| formula | functional | result |
|---|---|---|
| (10-12) GB in Ru with O inserted in interstice 1 | PET-MAD (a learned potential) | segregation energy per defect -1.70 eV; grain-boundary energy γGB -0.844 J/m^2; excess free volume 0.498 Å |
| In_Si at the a-Ni0.50(Si,Ge)0.50/Si0.5Ge0.5 contact (sample 3, plane 1, site 3, neighbors: 3 Ni, 2 Ge, 1 Si) | r²SCAN (VASP, relaxed) | dopant segregation energy referenced to the bulk -0.769 eV; change in electron barrier height (ΔΦB,n) -0.00298 eV; dopant-induced volume change ΔV 7.60 Å³ |
| Si hopping along Si⁰-Si²⁺-O at a Si(110)/SiO2 interface, model D (entry 25: Si-Si 2.35 Å, Si-O-Si 134°) at -4.0% strain | PET-MAD (a learned potential) | form. energy w.r.t. the atom in c-Si 2.52 eV; E_mig 1.58 eV |
| insertion reaction of Si(OH)2 with the H3Si–OH σ bond | CCSD(T) (PySCF, jul-cc-pV(D+d)Z) | entrance-channel well depth 17.25 kJ mol⁻¹; activation barrier for insertion 45.61 kJ mol⁻¹; ΔE of reaction -136.30 kJ mol⁻¹ |
| O/Re(0001) | BEEF-vdW (Quantum ESPRESSO) | energy of adsorption of oxygen at 1/4 ML surface coverage -3.57 eV; incremental adsorption energy of O from 1/4 to 1/2 ML coverage -3.50 eV; energy of adsorption of additional oxygen from 1/2 up to 1 monolayer coverage -3.20 eV; vertical vibrational frequency of oxygen at a coverage of 1/4 monolayer 519 cm-1 |
| Σ17(410) GB of Cu doped with S at interstitial position 1 and with its spacious and compact Cu sites both vacant | r²SCAN (our DFT code, on a learned potential's structure) | specific resistance AR 0.8552 fΩ m² |
| a-Ti0.50(Si,Ge)0.50/Si0.5Ge0.5 interface model 9 with As_Ge in plane 5 (site 3, first shell of 3 Ge and 1 Si) | HSE06 + SOC | dopant segregation energy referenced to the bulk -0.341 eV; change in electron barrier height (ΔΦB,n) -0.918 eV |
| phosphorus replacing silicon at site 6, surrounded by 4 Ti, 1 Ge and 1 Si, in an amorphous Ti0.50(Si,Ge)0.50 film contacting Si0.5Ge0.5 (sample 12) | r²SCAN (our DFT code, unrelaxed) | dopant segregation energy referenced to the bulk -1.27 eV; change in electron barrier height (ΔΦB,n) -0.0498 eV |